DFT results

At the HSE12s level, SrNi2Si2 (I4/mmm) shows a wavenumber of the lowest-lying optical phonon at the Brillouin zone centre (negative if imaginary) of 83.08 cm-1.

According to PET-OMAD-S (machine-learned potential), IrO2 (P4_2/mnm) has a wavenumber of the lowest-lying optical phonon at the Brillouin zone centre (negative if imaginary) of 168.6 cm-1.

According to DFT (PBEsol), BaMg2N2 (P-3m1) (under 12 GPa pressure) has a wavenumber of the lowest-lying optical phonon at the Brillouin zone centre (negative if imaginary) of 84.20 cm-1, a directionally averaged lattice thermal conductivity κL at room temperature of 9.928 W/mK, a lattice contribution to the thermal conductivity normal to the c axis at room temperature of 11.74 W/mK, a c-axis lattice thermal conductivity at room temperature of 6.304 W/mK and an orientation-averaged phonon thermal conductivity at room temperature for isotopically pure material of 10.13 W/mK.

According to DFT (r2SCAN), CsGeSbBr6 (P312) (in the CsSnSbBr6 lattice) has a wavenumber of the lowest-lying optical phonon at the Brillouin zone centre (negative if imaginary) of -81.60 cm-1, an ε∞ (isotropic average) of 3.537 and a long-wavelength index of refraction (isotropic average) of 1.881.

At the HSE06+D3 level, SnF3 (C2/m) shows a wavenumber of the lowest-lying optical phonon at the Brillouin zone centre (negative if imaginary) of 53.45 cm-1.

At the DFT (PBEsol) level, Fe2Si (P-3m1) (+0.75% [0001]/[11-20] shear strain) shows a wavenumber of the lowest-lying optical phonon at the Brillouin zone centre (negative if imaginary) of 223.8 cm-1.

According to DFT (r2SCAN), Ba3In2O6 (I4/mmm) (+2% uniaxial strain along [110]) has a wavenumber of the lowest-lying optical phonon at the Brillouin zone centre (negative if imaginary) of 54.54 cm-1, an ε∞ (isotropic average) of 4.288 and a long-wavelength index of refraction (isotropic average) of 2.071.

According to N12, Pb2CGe (P63mc) has a wavenumber of the lowest-lying optical phonon at the Brillouin zone centre (negative if imaginary) of 23.66 cm-1.

According to rVV10, Zr3S4Te2 (P-3m1) has a wavenumber of the lowest-lying optical phonon at the Brillouin zone centre (negative if imaginary) of 19.19 cm-1.

According to DFT (r2SCAN), GdYIr3Ga (R3m) (under 12 GPa pressure) has a wavenumber of the lowest-lying optical phonon at the Brillouin zone centre (negative if imaginary) of 58.45 cm-1.

At the HSEsol level, CsN3 (R-3m) shows a wavenumber of the lowest-lying optical phonon at the Brillouin zone centre (negative if imaginary) of 101.0 cm-1.

According to DFT (r2SCAN), GaAlB2As4 (Amm2) has a wavenumber of the lowest-lying optical phonon at the Brillouin zone centre (negative if imaginary) of 82.52 cm-1.